Simulation summary

Q: What does r²SCAN+rVV10 give for the (100) surface plane of barium lanthanum telluride BaLa5Te8 [I-4] (terminated by Te over La)?
A: The work function is 3.11 eV.

Q: What does r2SCAN give for the (10-11) surface plane of bismuth zirconium oxide Bi6ZrO12 [R-3] (terminated by O over Bi)?
A: The work function is 5.08 eV.

Task: estimate the r2SCAN result for the (11-20) surface of TbCo3B2 [P6/mmm] (ending in 2 Co over TbCoB2).
Answer: work function 4.20 eV

Task: estimate the r2SCAN result for the (0001) surface of PtAuIn2 [P-3m1] (ending in Au over In).
Answer: work function 4.66 eV

Q: What does r2SCAN give for the (101) surface plane of zirconium copper phosphide Zr4CuP [P4/mcc] (terminated by 2 Zr over CuP)?
A: The work function is 3.43 eV.

Q: What does r2SCAN give for the (100) surface plane of Sc3AgZn2 intermetallic [P4/mmm] (terminated by 3 Sc over AgZn2)?
A: The work function is 3.33 eV.

Task: estimate the r2SCAN result for the (111) AuBe5-type LuCu5 surface (terminated by Lu over Cu).
Answer: work function 3.35 eV

Task: estimate the r2SCAN result for the (111) surface plane of lanthanum rhodium boride La2Rh5B4 [Fmmm] (terminated by half a layer of Rh over La).
Answer: work function 3.15 eV